First-principles data

## reaction chd* → cyclo[CH2CHCHCHCHCH]* + H* on Mo(110) precovered with 10.7 H per nm², 1.12 nm² cell, chd: 1,3-cyclohexadiene
rev-vdW-DF2 results
remark: this method missed its lab check on clean surfaces' barriers; any barrier to entering the layer is left out
E_TS − E(gas-phase reactant): -2.13 eV

## reaction Ru(PhEt)(chd)* → Ru(cyclo[CH2CHCHCHCHCH])(PhEt)* + H* on Ru(0001) precovered with 0.6 PhEt per nm², 1.59 nm² cell, PhEt: ethylbenzene, chd: 1,3-cyclohexadiene
rev-vdW-DF2 results
remark: this method missed its lab check on clean surfaces' barriers; any barrier to entering the layer is left out
E_TS − E(gas-phase reactant): -0.61 eV

## AlH2F* → AlHF* + H* on Rh(111)
RPBE//rev-vdW-DF2 results
E_TS − E(gas-phase reactant): -2.91 eV